compound; symmetry; system; functional; remark; hole mass (harmonic mean over directions) [m_e]
ordered GeS0.5Se0.5; P21/m, #11; sheet, N = 3 layers; LDA; -; 0.294
MgZnSnO4; Imma, #74; -; PBEsol; doubtful; 2.165